Calculated properties

r²SCAN predicts that a neutral S vacancy (next to 2 Mo and 1 Nb) in a sheet of NbMoReS6 (27-atom cell, from the pure elements) has a ΔE_f of 2.94 eV.

PBE+D3(BJ) predicts that a sheet of Mo2TeS3 in Cm, #8 (1L) has an energy of cleavage of 0.57 J/m^2.

RPBE gives Ge substituting for Si (Ge_{Si}) (site 1 of 4) in Ti3IrSi4 in Pm, #6 (site fraction 1/16) (remark: doubtful: it includes the strain energy of another functional's geometry) an energy of substitution of 0.55 eV.

PBEsol predicts that Sb substituting for Si (Sb_{Si}) in Sn7Si in P-43m, #215 (site fraction 1/4) has an energy of substitution of -0.14 eV.

In the lab, bulk Si (adamantine, Fd-3m) shows a band gap of 1.12 eV (300 K). TPSS predicts that a silicon(111) slab (12.6 Å slab, dangling bonds saturated with H) has a calculated band gap E_g of 1.09 eV.

Measurements on PbSe (Fm-3m) find an electron affinity of 4.2 eV. PBEsol predicts that the (001) surface of rock-salt PbSe in Fm-3m (12.4 Å film) has a CBM depth below vacuum of 3.63 eV.

SevenNet-0 (machine-learned potential) predicts that neutral H in an interstitial position (H_{i}) in SnGe13Si2 in P3m1, #156 (64-atom supercell, referenced to the pure elements) has a ΔE_f of 0.68 eV.

PBEsol+D3(BJ) predicts that an InAlAs2(10-10) slab in P-3m1, #164 (film thickness 6.7 Å) has a calculated band gap E_g of 0.00 eV.

SevenNet-l3i5+D3(BJ) (machine-learned potential) predicts that InAlO3 in R3c, #161 has a volume of 10.3 A^3/atom.

PBE predicts that Cl substituting for Se (Cl_{Se}) in a sheet of TiSSe (site fraction 1/12) has a calculated E_LUMO − E_HOMO of 0.000 eV.

HSE06@PBE gives the (11-20) surface of HfSiC2 in R3m (9.9 Å film) a CBM depth below vacuum of 2.64 eV.

r²SCAN gives neutral antisite Ge on the Si sublattice (Ge_{Si}) (4-fold site) in Si2CGe in P6_3mc, #186 (supercell size: 32 atoms) a density of states within about 0.4 eV of the Fermi energy of 0.171 states/eV per atom.